Q: What does r2SCAN give for Sr3PtZn3 (space group Imm2)?
A: The width of the photon-energy interval showing hyperbolic behaviour is 0.00 eV, the chroma is 8, the CIELAB L* is 82.8, the CIELAB a* is -4, the b* is 7 and the lowest plasma energy Ep over electric-field directions is 3.52 eV.

Q: What does r2SCAN give for TmNi6Ge6 (space group Immm)?
A: The width of the photon-energy interval showing hyperbolic behaviour is 0.00 eV, the chroma is 5, the CIELAB L* is 75.5, the CIELAB a* is 0.00, the b* is 5 and the lowest plasma energy Ep over electric-field directions is 2.51 eV.